* cubic Mn7HfO12 [Pa-3]: r2SCAN+U theoretical band gap 0.00 eV
* orthorhombic Rb2NiSe3 [Cmcm]: r2SCAN theoretical band gap 0.46 eV